We ran r²SCAN on Ta substituting for Cu at the Σ5 (310)[001] symmetric tilt grain boundary in θ-CuAl2 (solute coverage 1.1 atoms/nm²) (remark: not checked against measurements; may include another fault beside the boundary; a lower, rearranged form isn't counted) and found that its segregation energy at the most favourable site relative to the corresponding bulk CuAl2 site, negative if bound is -0.64 eV.